{"formula": "LaRhGe", "sg": "P213", "xc": "r2SCAN", "total magnetic moment per atom [μB/atom]": 0.00}
{"formula": "Al₂RuSe₄", "sg": "Imma", "case": "non-spin-polarized", "xc": "r2SCAN", "calculated density [g/cm^3]": 5.41, "cohesive energy (E_coh) [eV/atom]": 4.11}